Simulation summary

Within HSEsol, tetragonal Re₂CoZn (No. 99) is found to have a theoretical bandgap of 0.0 eV.
Within DFT (PBEsol), trigonal SrMg₂N₂ (No. 164) is found to have a theoretical bandgap of 1.8 eV.
HfNiPb (F-43m) was studied in HSE06 hybrid DFT, where its theoretical bandgap equals 0.3 eV.
Within HSE06 hybrid DFT, rhombohedral BaLaTe₂ (No. 166) (+1% biaxial strain in the (0001) plane) is found to have a theoretical bandgap of 0.0 eV.
Within HSE06 hybrid DFT, hexagonal trilithium arsenide (No. 194) is found to have a theoretical bandgap of 1.2 eV.
monoclinic CsNa₂Sc₃Se₆ (No. 8) was studied in HISS+SOC, where its theoretical bandgap equals 2.6 eV.
orthorhombic Sr₂ZnCuO₄ (No. 38) was studied in HISS (remark: doubtful), where its theoretical bandgap equals 2.9 eV.
Within DFT (PBEsol), cubic Ca₆Pb₂NF (No. 225) (remark: doubtful: the gap is so narrow that the bands may be crossed or inverted) is found to have a theoretical bandgap of 0.1 eV.
Within HSE06 hybrid DFT, trigonal BaSrPt₂As₂ (No. 164) is found to have a theoretical bandgap of 0.0 eV.
Within optB88-vdW, trigonal NbMo₃C₂N₂ (No. 164) is found to have a theoretical bandgap of 0.0 eV.
orthorhombic CaSnSeTe (No. 25) was studied in r2SCAN meta-GGA, where its theoretical bandgap equals 0.4 eV.
Experimentally, unstrained ZnS (phase not stated) has a band gap of 3.68 eV (300 K). Within HSE06 hybrid DFT, trigonal zinc monosulfide (No. 156) (+2% biaxial strain in the (11-20) plane, other dimensions held) is found to have a theoretical bandgap of 3.2 eV.
Experiment gives unstrained SiC (6H, P63mc) a band gap of 3.0 eV (300 K). Within HSE06 hybrid DFT, 6H-carborundum (No. 186) (+1% biaxial strain in the (10-10) plane, other dimensions held) is found to have a theoretical bandgap of 2.8 eV.
Within HSE06 hybrid DFT, orthorhombic Li₂GeSe₂Te (No. 44) is found to have a theoretical bandgap of 1.8 eV.
Measurements on AgAlSe2 (chalcopyrite, I-42d) find a band gap of 2.55 eV. Within r2SCAN0, tetragonal silver aluminium diselenide (No. 84) is found to have a theoretical bandgap of 4.4 eV.
Within TASK, rhombohedral SnCd₄Se₂Te₃ (No. 160) is found to have a theoretical bandgap of 0.0 eV.
orthorhombic CuZnCl₃ (No. 36) was studied in HSE06+D3(BJ), where its theoretical bandgap equals 3.2 eV.
Within HSE06 hybrid DFT, trigonal TaTi₅C₆ (No. 164) is found to have a theoretical bandgap of 0.0 eV.
Within HSE06 hybrid DFT, tetragonal LiCuGa₂Se₄ (No. 121) is found to have a theoretical bandgap of 1.6 eV.
Within HSE06 hybrid DFT, tetragonal PdNi₂Ga (No. 123) (-0.8% biaxial strain in the (110) plane) (remark: doubtful: it relaxed to a cell whose proportions differ from the given one's by over 8%) is found to have a theoretical bandgap of 0.0 eV.
Within SCAN+rVV10, tetragonal SrCu₂P (No. 119) is found to have a theoretical bandgap of 0.0 eV.
cubic AgCuSb (No. 216) was studied in DFT-LDA, where its theoretical bandgap equals 0.0 eV.
Within r2SCAN meta-GGA, orthorhombic BaCa (No. 65) (on the lattice of BaSr) is found to have a theoretical bandgap of 0.0 eV.
In2Ga2As3P (R3m) was studied in HSE06 hybrid DFT, where its theoretical bandgap equals 0.4 eV.